Calculated properties

## strontium metatantalate (P4/mmm)
DFT-r2SCAN results
net magnetic moment μ: 0.00 μ_B/atom

## LaRu2Al2B (P4/mmm)
DFT-PBE results
net magnetic moment μ: 0.00 μ_B/atom

## Sc4Ru7SiAs5 (Amm2)
DFT-r2SCAN results
net magnetic moment μ: 0.00 μ_B/atom

## K2Li2GeO4 (P-1)
DFT-r2SCAN results
net magnetic moment μ: 0.00 μ_B/atom

## CaCd(SeO3)2 (R-3)
DFT-r2SCAN results
net magnetic moment μ: 0.00 μ_B/atom

## CaFeO3 (R3)
r2SCAN+U results
net magnetic moment μ: 0.80 μ_B/atom

## CsNa4Pt (I4/mcm)
DFT-r2SCAN results
net magnetic moment μ: 0.00 μ_B/atom

## La2NiCoO6 (P-1)
r2SCAN+U results
net magnetic moment μ: 0.50 μ_B/atom

## CsTiO2 (Fd-3m)
DFT-r2SCAN results
net magnetic moment μ: 0.24 μ_B/atom

## Co4NiGa (P-6)
DFT-r2SCAN results
net magnetic moment μ: 1.23 μ_B/atom

## CsSrSb (P4/nmm)
DFT-r2SCAN results
net magnetic moment μ: 0.00 μ_B/atom

## Sm2(CN2)3 (C2/m)
DFT-r2SCAN results
remark: 4f moments left out
net magnetic moment μ: 0.00 μ_B/atom

## Co2RhSn3 (Cmmm)
DFT-r2SCAN results
net magnetic moment μ: 0.00 μ_B/atom

## K3TlP2 (Ibam)
r2SCAN+rVV10 results
net magnetic moment μ: 0.00 μ_B/atom

## Sr2NiMnO6 (R-3m)
DFT-r2SCAN results
remark: the magnetic order is undecided
net magnetic moment μ: 0.30 μ_B/atom

## SrMgTiO4 (C2/m)
DFT-r2SCAN results
net magnetic moment μ: 0.00 μ_B/atom

## thallium(I) tetrachlorogallate (I4_1/a)
DFT-PBE results
net magnetic moment μ: 0.00 μ_B/atom

## Fe2F7 (Imma)
r2SCAN+U results
net magnetic moment μ: 0.11 μ_B/atom

## Os8IrB (P-6m2)
DFT-PBE results
net magnetic moment μ: 0.00 μ_B/atom

## chromous fluoride (P4_2/mnm)
DFT-r2SCAN results
net magnetic moment μ: 1.33 μ_B/atom

## beryllium carbonate (P4_122)
DFT-r2SCAN results
net magnetic moment μ: 0.00 μ_B/atom

## FeCo2NiB4 (Pmm2)
DFT-r2SCAN results
net magnetic moment μ: 0.13 μ_B/atom

## Mn2SnOF4 (Imm2)
DFT-r2SCAN results
net magnetic moment μ: 0.00 μ_B/atom

## CaBi2S3Br2 (R-3m)
r2SCAN+rVV10 results
net magnetic moment μ: 0.00 μ_B/atom